First-principles data

| Crystal | Space group | System | Method | Remark | Result |
|---|---|---|---|---|---|
| CaSbO3 | R-3 | - | HSE06 | doubtful: it includes the strain energy of another functional's geometry | ΔE_f -2.05 eV/atom |
| Au2AgSb | P4/mmm | - | LDA | - | volume per atom 18.4 Å³ per atom |
| niobium fluoride NbF4 | I4/mmm | +1% (001) biaxial strain | vdW-DF3-opt1 | - | N(E) within ~0.2 eV of E_F 0.652 states/eV per atom; energy relative to the unstrained structure 2.268 meV/atom; average of the two in-plane principal stresses (tension taken as positive) 2.941 GPa |
| Ti8Ru3Cu5 | P4mm | - | PBEsol | - | volume per atom 14.0 Å³ per atom |
| Fe-Pt-Ni compound FePtNi3 | Imm2 | - | EAM (force field) | - | softest optical mode frequency at q = 0 (negative if unstable) 65.30 1/cm |
| yttrium cobalt arsenide YCo2As2 | I4/mmm | - | WC | - | magnetization M 0.28 Bohr magnetons per atom |
| HfMo2Se2Te4 | P3m1 | - | r2SCAN+rVV10 | - | volume per atom 26.3 Å³ per atom |
| barium nickel oxide Ba3Ni2O6 | I4/mmm | -0.8% (100) biaxial strain | PBEsol | - | magnetization M 0.15 Bohr magnetons per atom |
| Pt-Ni-Ti-Al compound Pt2Ni3TiAl6 | Amm2 | under uniaxial strain of +0.75% in the [100] direction | PBEsol | - | energy relative to the unstrained structure 0.268 meV/atom; uniaxial normal stress (compression negative) 0.961 GPa |
| TaFe2B | Cmcm | - | MACE-MPA-0 (machine-learned potential) | - | polycrystalline shear modulus in the Voigt-Reuss-Hill approximation 135.4 GPa; E_VRH 344.4 GPa; largest normal-mode wavenumber at the simulation cell's Brillouin-zone center 536.7 1/cm; VRH Poisson's ratio 0.272; longitudinal sound velocity v_l (polycrystalline) 6.178 km/s; S-wave velocity of the polycrystalline material 3.457 km/s |
| Ta-Co-Cu compound Ta3Co2Cu3 | P-62m | - | EAM (force field) | - | elastic stiffness coefficient c44 97.78 GPa; VRH Poisson's ratio 0.348; longitudinal sound velocity v_l (polycrystalline) 4.355 km/s; S-wave velocity of the polycrystalline material 2.101 km/s; θ_D from the mean sound velocity 290.5 K |
| Mn3FeB3C | Pm | +0.8% (001) biaxial strain | PBEsol | - | magnetization M 0.78 Bohr magnetons per atom |